Computed values

Formula, Space group, Case, Functional, Remark, Result
BaBi₂Se₄, R3̄m, at the lattice parameters of BaBi₂S₄, rVV10, without LO-TO splitting, ω_max(Γ) 189 1/cm
ordered Rb₀.₅K₀.₅Br, Fm3̄m, at the lattice parameters of RbKCl₂, LDA, without LO-TO splitting, ω_max(Γ) 140 1/cm
InFBrI, R3m, -, HSE06+D3, -, volume 25.3 A^3/atom
PdCu₂, I4/mmm, -, optB88-vdW, -, volume 13.1 A^3/atom
ordered CuIn₀.₅Ga₀.₅S₂, I4̄, -, PET-OMat-S (machine-learned potential), -, highest Γ-point phonon frequency of the simulation cell 322.9 1/cm; alloy formation enthalpy from the I4̄2d parent compounds CuGaS₂ and CuInS₂ 3.749 meV atom⁻¹
Sn₂Si₂CGe₃, Amm2, 2 GPa, r2SCAN, -, density of states within about 0.2 eV of the Fermi energy 0.107 states/eV per atom
RuSi, Pnma, -, SevenNet-l3i5 (machine-learned potential), without LO-TO splitting, ω_max(Γ) 407 1/cm
ZrCr₂, Fd3̄m, at the lattice parameters of NbCr₂, LAK, -, density of states within about 0.2 eV of the Fermi energy 0.572 states/eV per atom; maximum spin magnetic moment on a single atom 0.000 μ_B